S_N in β-Si3N4 (space group P63/m, No. 176) (at the 2c position, 3 × Si at ⟨d⟩ = 1.73 Å) was studied in HSE06 hybrid DFT (remark: the host's gap may be too narrow; this method missed its lab check), where its transition level above valence band (+1/-1) equals 3.90 eV and its transition level below conduction band (+1/-1) equals 1.87 eV.

Within r²SCAN with HSE06 band edges, W_Ta in B-Ta2O5 (remark: spin-orbit coupling matters here, and is left out; less sure for a partly filled d or f shell; a charge may not be stable; the host's gap is unsure) is found to have a transition level above valence band (0/-1) of 4.03 eV, a transition level below conduction band (0/-1) of 0.71 eV, a transition level above valence band (-1/-2) of 4.24 eV, a transition level below conduction band (-1/-2) of 0.50 eV, a transition level above valence band (-2/-3) of 4.55 eV and a transition level below conduction band (-2/-3) of 0.19 eV.

Mo on B's site in free-standing monolayer h-BN was studied in HSE06 hybrid DFT (remark: the electrons may not be bound; such values missed their lab check), where its transition level above valence band (0/-1) equals 5.17 eV and its transition level relative to the vacuum level (0/-1) equals -1.40 eV.

Within dielectric-dependent range-separated hybrid r²SCAN, substitutional defect Ga_W in an unsupported 2H-WS2 sheet one monolayer thick (remark: such values missed their lab check) is found to have a transition level above valence band (+1/0) of 0.40 eV, a transition level below conduction band (+1/0) of 2.53 eV, a transition level relative to the vacuum level (+1/0) of -6.03 eV, a transition level above valence band (0/-1) of 1.64 eV, a transition level below conduction band (0/-1) of 1.29 eV and a transition level relative to the vacuum level (0/-1) of -4.79 eV.

Au_i in baddeleyite-type HfO2 was studied in G0W0@r²SCAN + r²SCAN relaxation energies (remark: a lower state may be missing; spin-orbit coupling matters here, and is left out; less sure for a partly filled d or f shell; the carriers may be the host's own; the host's gap may be too narrow; not converged with the cell's size; not checked against measurements), where its transition level above valence band (+1/-1) equals 3.87 eV.

Ga_N in wurtzite GaN (μ_tot(q = -1) = 1 μB, μ_tot(q = -2) = 0 μB) was studied in HSE06 hybrid DFT, where its transition level above valence band (-1/-2) equals 3.16 eV and its transition level below conduction band (-1/-2) equals 0.06 eV.

Si on Mo's site in free-standing monolayer 2H-MoSe2 was studied in r²SCAN+rVV10 (remark: such values missed their lab check), where its transition level above valence band (-1/-2) equals 1.74 eV, its transition level below conduction band (-1/-2) equals -0.17 eV and its transition level relative to the vacuum level (-1/-2) equals -3.84 eV.

Al_La in hexagonal La2O3 (space group P-3m1, No. 164) (most stable configuration of each charge state) was studied in DD-r²SCAN (remark: not checked against measurements), where its transition level above valence band (0/-1) equals 5.33 eV, its pressure coefficient of the transition level's height above the valence band (0/-1) equals 12 meV/GPa and its pressure coefficient of the transition level's depth below the conduction band (0/-1) equals -9 meV/GPa.

Within r2SCAN meta-GGA, the Ti_Si–V_C complex in 4H-SiC (hk pair with h on the C sublattice and k on the Si sublattice, net magnetic moment 0 μB when the charge is 0 and 1 μB when it is -1) (remark: the spin is unsure; this method missed its lab check) is found to have a transition level above valence band (0/-1) of 1.55 eV and a transition level below conduction band (0/-1) of 1.06 eV.

Within r²SCAN+rVV10+SOC, Mg_Sn defect in a free-standing 1T-SnSe2 monolayer (remark: such values missed their lab check) is found to have a transition level above valence band (+2/0) of -0.17 eV, a transition level below conduction band (+2/0) of 1.24 eV, a transition level relative to the vacuum level (+2/0) of -6.46 eV, a transition level above valence band (0/-2) of 1.01 eV, a transition level below conduction band (0/-2) of 0.07 eV and a transition level relative to the vacuum level (0/-2) of -5.29 eV.

interstitial oxygen in amorphous Ga2O3 (site optimized at q = 0 to a peroxide unit, with Ga neighbors 1.88 and 2.08 Å from one O and 1.88 and 2.01 Å from the other) was studied in HSE06 (relaxed in HSE06) (remark: a learned potential made the glass; not checked against measurements, and a related check on crystals missed; one site in one model), where its transition level above valence band (0/-2) equals 1.78 eV.

Interstitial W in HfZrO4 (space group P-1) (an ordered alloy) was studied in HSE06 hybrid DFT (remark: a lower state may be missing; spin-orbit coupling matters here, and is left out; less sure for a partly filled d or f shell; the host's gap may be too narrow; this method missed its lab check), where its transition level above valence band (+5/+4) equals 1.88 eV, its transition level below conduction band (+5/+4) equals 3.57 eV, its transition level above valence band (+4/+3) equals 2.41 eV, its transition level below conduction band (+4/+3) equals 3.04 eV, its transition level above valence band (+3/+2) equals 3.17 eV and its transition level below conduction band (+3/+2) equals 2.28 eV.

Within HSEsol, As on Si's site next to As on Si's site in diamond cubic Si (space group Fd-3m) (in its lowest form at each charge) (remark: the pair may not be bound) is found to have a transition level above valence band (+2/+1) of 0.51 eV, a pressure coefficient of the transition level's height above the valence band (+2/+1) of 2 meV/GPa and a pressure coefficient of the transition level's depth below the conduction band (+2/+1) of -19 meV/GPa.

iron atom replacing tungsten next to a missing selenium atom in a free-standing 2H-WSe2 monolayer was studied in HSE06 hybrid DFT (remark: such values missed their lab check), where its transition level above valence band (+1/0) equals 0.10 eV, its transition level below conduction band (+1/0) equals 1.97 eV, its transition level relative to the vacuum level (+1/0) equals -5.37 eV, its transition level above valence band (0/-1) equals 1.17 eV, its transition level below conduction band (0/-1) equals 0.91 eV and its transition level relative to the vacuum level (0/-1) equals -4.31 eV.

Mo_Ta in LiNbO3-type LiTaO3 was studied in HSE06 hybrid DFT (remark: a less sure level; less sure for a partly filled d or f shell; the host's gap is unsure), where its transition level above valence band (+1/0) equals 3.40 eV, its transition level below conduction band (+1/0) equals 2.08 eV, its transition level above valence band (0/-1) equals 3.71 eV, its transition level below conduction band (0/-1) equals 1.78 eV, its transition level above valence band (-1/-2) equals 4.03 eV and its transition level below conduction band (-1/-2) equals 1.46 eV.

Si on O's site in wurtzite BeO (space group P63mc) was studied in DD-RSH-CAM (remark: the host's gap may be too wide), where its transition level above valence band (+1/0) equals 6.28 eV, its transition level below conduction band (+1/0) equals 5.40 eV, its transition level above valence band (0/-1) equals 7.16 eV, its transition level below conduction band (0/-1) equals 4.51 eV, its transition level above valence band (-1/-2) equals 7.98 eV and its transition level below conduction band (-1/-2) equals 3.70 eV.